DFT results

CaIn<sub>2</sub>Ir<sub>4</sub>Ge<sub>4</sub> (I-42m, #121) by PBEsol -> C<sub>44</sub> 97.33 GPa, VRH Poisson's ratio 0.272, v<sub>L</sub> (polycrystal) 4.894 km/s, polycrystalline transverse sound velocity 2.741 km/s, θ<sub>D</sub> from elastic constants 341.7 K
CoCu<sub>2</sub> (P2/m, #10), (001) surface, 12.3 Å slab by PBEsol -> net magnetization 0.53 Bohr magnetons per atom